Within HSE, Ba2LuPO6 (Fm-3m) (on the lattice of Ba2LuSbO6) is found to have a calculated VBM–CBM gap of 4.42 eV.

vanadium disilicide (VSi2) (Fddd) (ε_biax = -1% in the (100) plane) was studied in HSE (remark: without LO-TO splitting), where its highest phonon wavenumber at q = 0 (without LO–TO splitting) equals 522 cm-1.

NbRhPb (F-43m) was studied in PET-OMat-S (machine-learned potential), where its longitudinal acoustic velocity (polycrystalline average) equals 4.456 km/s, its polycrystalline transverse sound velocity equals 2.178 km/s and its Debye temperature from elastic constants equals 265.0 K.

ordered BaMnNiSb0.5As1.5 (C2) was studied in SevenNet-l3i5 (machine-learned potential), where its ΔHf equals -0.59 eV per atom.

Within GGA-PBEsol, V2Ru3In (P4/mmm) is found to have an atomic volume of 14.2 Å^3/atom.

Within PBEsol+DMFT, MnCuPt8 (P4/m) (remark: not the ground state) is found to have a maximum long-time d-shell magnetic moment in the paramagnetic phase of 3.926 μB and a largest instantaneous d-shell magnetic moment of 4.034 μB.

Within r²SCAN, Ga3BP4 (Amm2) is found to have a ΔHf of -0.34 eV per atom.

HgBiOSe (C2) was studied in r²SCAN, where its atomic volume equals 22.6 Å^3/atom.

wolframite-type scandium tantalate (uniaxially strained by -2% along [010]) was studied in evGW@r2SCAN, where its calculated lowest direct band-gap energy E_dir equals 6.826 eV.

RhCu2Al3 (P-3m1) was studied in mBEEF, where its atomic volume equals 12.9 Å^3/atom.

Within AM05, Zr2Ta3Al (Cmmm) (remark: doubtful: it includes the strain energy of another functional's geometry) is found to have an energy relative to the composition-weighted average of Ta5Al and Zr5Al in their Cmmm forms of 113.9 meV atom⁻¹.

NbMoCo6 (P4/mmm) was studied in GGA-PBEsol, where its lowest optical-branch frequency at the BZ center (negative for an imaginary mode) equals 148.1 cm-1.